First-principles data

Calculations on a lead dopant on a silver site (11-fold site) in La2Ag3Cu2 (C2/m) (1 in 12) with SevenNet-l3i5 (machine-learned potential) yield a ΔE_sub of -0.1 eV.

Calculations on the CaPtGeSi2 (100) surface (I4mm) (8.5 Å film) with GGA-PBEsol yield a specific surface energy of 1.0 J m⁻².

Calculations on a thin film exposing the (110) face of Co4Ni (about 8 Å thick ({210} on the underlying cubic axes)) with GGA-PBEsol yield a work function φ of 4.4 eV.

With N12, we obtain for ScNiAlO4 (Imma) (remark: not the ground state) a maximum local spin moment of 1.481 Bohr magnetons.

Calculations on La4AsTe7 (P-4m2) with HSE03 (remark: doubtful) yield a density of states N(E) averaged over approximately EF ± 0.4 eV of 0.181 states/eV per atom.

Calculations on the Ag2BiSbSe4 (110) surface (Imma) (11.4 Å film) with HSE yield a specific surface energy of 0.1 J m⁻².

With HSE, we obtain for a neutral vacancy on the tellurium sublattice (site 1 of 4) in MgCd5Te6 (R3) (24-atom cell, from the pure elements) (remark: doubtful: it includes the strain energy of another functional's geometry) an E_f of 3.1 eV.

With LDA, we obtain for an iridium dopant on a tantalum site in B-Ta2O5 (1 in 8) (remark: doubtful: it includes the strain energy of another functional's geometry) a ΔE_sub of 8.8 eV.

With r²SCAN, we obtain for a gallium dopant on a niobium site (12-fold site) in Nb5Te4 (I4/m) (1 in 25) a ΔE_sub of -0.4 eV.

Calculations on CoB2O4 (C2/c) with r²SCAN (remark: not the ground state) yield a theoretical E_LUMO − E_HOMO of 0.668 eV.

Calculations on a tellurium dopant on an iodine site (site 1 of 4) in NaCa2TlI6 (Amm2) (1 in 18) with r²SCAN yield an a-axis length of 11.62 Å, a cell parameter along the b axis of 4.498 Å, a c-axis lattice parameter of 14.93 Å, an average of the 4 shortest interatomic distances from the doping site of 3.270 Å and a relative variation of the volume per atom of -0.211 %.

With r²SCAN, we obtain for CaZn2GaSi (I-4m2) an a-axis length of 4.047 Å and a c-axis lattice parameter of 11.11 Å.

With BLYP, we obtain for the CdZn2S3 (11-20) surface (R3m) (5.8 Å film) (remark: doubtful: it includes the strain energy of another functional's geometry) a specific surface energy of 0.4 J m⁻².

With HISS+SOC, we obtain for the MgBiO3 (11-20) surface (R-3) (5.6 Å film) a conduction band minimum below the vacuum level of 4.5 eV.

With r2SCAN+rVV10, we obtain for a neutral vacancy on the molybdenum sublattice in Ni2Mo3O8 (P63mc) (26-atom cell) a total spin moment per cell of 8 Bohr magnetons and a maximum local spin moment of 1.657 Bohr magnetons.

With GGA-PBEsol, we obtain for the ScV2B6 (10-10) surface (P6/mmm) (4.5 Å film) a density of states N(E) averaged over approximately EF ± 0.2 eV of 0.569 states/eV per atom.